First-principles data

According to DD-PBE0 on HSE06 geometries, Ga-site Re (Re(Ga)) in wurtzite GaN (P63mc) (charge +3, spin 1/2, about Cs symmetry, nucleus: Ga with 4 N at 1.91 to 2.05 Å, 3.28 Å from the atom with the most spin, mean of 4 alike) (remark: the isotropic part lacks core polarization) has an isotropic hyperfine parameter a(⁶⁹Ga) of 55.6 MHz and an axial hyperfine coupling constant b of ⁶⁹Ga (with A∥ = a + 2b) of 6.02 MHz.

At the RPBE level, a single Zn adatom at a densely packed step edge of Ir(100) (remark: the same calculation in r2SCAN+rVV10 missed its lab check on barriers) shows an energy barrier for adatom hops across the upper terrace of 0.582 eV, a hop barrier for an adatom attached at the step's foot, moving along the step of 0.474 eV, an energy barrier for an adatom at the upper step edge to hop down to the lower terrace of 0.736 eV and a saddle-point energy for hopping down the step relative to the terrace-diffusion saddle point of 0.175 eV.

At the LAK on r2SCAN geometries level, an O atom (bonded to 1 Ga and 2 Zn; to 1 In, 1 Ga and 2 Zn without the defect; 2.86 Å from the defect) at an O vacancy holding one H (charge -1; as H on metal; the missing O was bonded to 1 In, 1 Ga and 1 Zn; nearest metals Zn at 1.7 Å, In at 1.9 Å, Ga at 2.3 Å, Ga at 2.6 Å and Ga at 3.1 Å) in a-InGaZnO4 (remark: such values missed their lab check; a learned potential made the glass; it may ionize in a larger cell; metals trap two of the electrons, and in HSE06 such forms are almost never as stable as charge +1; the sign means little, as η is near 1) shows a nuclear quadrupole coupling constant C_Q of ¹⁷O of 4.13 MHz.

According to ωB97M-V/C-PCM//B3LYP-D4, the wet-chemical oxidation of the Si-H bond in a Si(SiH3)3-H cluster representing silicon by aqueous HO2⁻ (6 further explicit waters, etchant at 1 mol/L, one-step oxidation) (remark: this method missed its lab check; probably too high, as this functional overestimates saddles with a long O-O bond) has a free energy of activation ΔG_act (25 °C, max. rise from reactants or any prior minimum) of 97.1 kJ/mol and a base-10 logarithm of the per-bond Eyring rate in s⁻¹ at 25 °C and an etchant concentration of 1 mol L⁻¹ of -4.2.